First-principles data

NH4SbF6 (space group C2/c) by r2SCAN+rVV10 → hole effective mass at 3° from the normal to the ab plane 19 m_e, hole effective mass along the b axis 32 m_e
Na2Mg2BiP (space group P4mm) by DFT-r2SCAN → mh (∥ ab) 0.30 m_e, mh* along c 10 m_e
CmBr2Cl (space group Pm) by r2SCAN+rVV10 → hole eff. mass (20° from bc-plane normal) 1.9 m_e, hole effective mass along the b axis 2.4 m_e, mh at 20° to [001] 11 m_e
CsNdGeI6 (space group P312) by r2SCAN+rVV10 → mh (∥ ab) 3.6 m_e, mh* along c 5.9 m_e
K3BiCl6 (space group P21/c) by r2SCAN+rVV10 → hole effective mass at 2° from the normal to the ab plane 5.2 m_e, hole effective mass along the b axis 7.8 m_e, effective mass of holes at 2° to the a-axis 9.9 m_e
HgSeCl (space group P-1) by r2SCAN+rVV10 → effective mass of holes at 4° to the a-axis 0.18 m_e, hole effective mass at 21° from the normal to the ac plane 1.4 m_e, mh* at 19° from [1−1−1] 7.1 m_e
Li2NbOF5 (space group C2) by DFT-r2SCAN → hole effective mass along the a axis 10 m_e, hole effective mass along the b axis 15 m_e
Ba2MgHfS5 (space group Cmc21) by r2SCAN+rVV10 → hole effective mass along the b axis 0.98 m_e, mh* along c 2.0 m_e, hole effective mass along the a axis 2.7 m_e